Simulation summary

compound  space group  theory  remark  electronic thermal conductivity by Wiedemann Franz at 300 K [W/(m K)]  bulk over shear modulus  longitudinal sound speed [km/s]  transverse sound speed [km/s]  mean sound speed [km/s]  Debye temperature [K]  minimum lattice thermal conductivity [W/(m K)]
Pt3AuZn4  P4/mmm  r2SCAN  metallic, and in good metals electrons carry most of the heat  110  3.23  4.07  1.91  2.15  262  0.74